DFT results

formula & case & functional & remark & zinc 2p core-level binding energy minus its mean value in the film without defects [eV] \\
\hline
a-InGaZnO$_4$ (low density, 5.53 g/cc) & Zn atom (neighbours O at 1.93, 2.02 and 2.06 Å; H at 1.82 Å; nearest metal Ga at 3.10 Å; 1.82 Å from the defect) at an O vacancy holding one H (charge +1; as H on metal; the missing O was bonded to 1 In, 1 Ga and 1 Zn; nearest metals Zn at 1.9 Å, In at 2.1 Å, Ga at 2.7 Å, Zn at 3.4 Å and Zn at 3.4 Å) & LAK ΔSCF on r2SCAN geometries & not checked against measurements; a learned potential made the glass; includes a lasting rearrangement of the glass; without the cell's charged background, about 0.2 eV higher per unit of positive charge & 0.75 \\